Calculated properties

- CdAg₂SiSe₄ in I4̄2m, No. 121, holes: HSE06+SOC Seebeck coefficient at 300 K (doping 1e+18 per cm³) 590 μV/K, Seebeck coefficient at 300 K (doping 1e+19 per cm³) 393 μV/K, Seebeck coefficient at 300 K (doping 1e+20 per cm³) 201 μV/K, Seebeck coefficient at 300 K (doping 1e+21 per cm³) 62 μV/K
- TiGeSi in C2/c, No. 15, Si 2p core level, reference: silicon, in space group 227: r²SCAN binding energy from the Fermi level 98.81 eV, binding energy shift 0.02 eV, initial state part of the shift 0.47 eV, screening part of the shift -0.44 eV
- Re₂MgSr₄O₁₂ in R3̄m, No. 166, holes: HSE06+SOC Seebeck coefficient at 900 K (doping 1e+18 per cm³) 848 μV/K, Seebeck coefficient at 900 K (doping 1e+19 per cm³) 650 μV/K, Seebeck coefficient at 900 K (doping 1e+20 per cm³) 451 μV/K, Seebeck coefficient at 900 K (doping 1e+21 per cm³) 252 μV/K
- FeTa₃P₆O₂₄ in R3, No. 146: HSE06 electronic permittivity 2.97, refractive index 1.72, birefringence 0.027, reflectance below the gap 0.071, electronic polarisability 45.4 Å³ per formula unit
- TiCr₃GaSe₈ in R3m, No. 160: r²SCAN mean on site force constant (Ga) 139 N/m, mean on site force constant (Cr) 164 N/m, mean on site force constant (Ti) 180 N/m, mean on site force constant (Se) 131 N/m
- AuCu₃S₂ in P1, No. 1, holes: r2SCAN+SOC (remark: The undoped crystal's own electrons and holes change the coefficient by 10 μV/K or more up to 10¹⁸ per cm³ at 600 K and up to 10¹⁹ at 900 K, and the second set's often at heavier doping and lower temperature too. Those values, of which some even have their sign reversed, hang on the gap, and on giving electrons and holes the same relaxation time. r2SCAN usually makes a gap too narrow. HSE06 gives these bands a gap of 1.12 eV) Seebeck coefficient at 300 K (doping 1e+18 per cm³) 444 μV/K, Seebeck coefficient at 300 K (doping 1e+19 per cm³) 250 μV/K, Seebeck coefficient at 300 K (doping 1e+20 per cm³) 91 μV/K, Seebeck coefficient at 300 K (doping 1e+21 per cm³) 43 μV/K
- BiSF in Pnma, No. 62: r2SCAN+rVV10 formation energy -1.4 eV/atom
- Cs3Sc2Cl9 in R-3c: r2SCAN+rVV10 nearest neighbours (Sc–Cl) 2.40 Å, nearest neighbours (Cs–Cl) 3.60 Å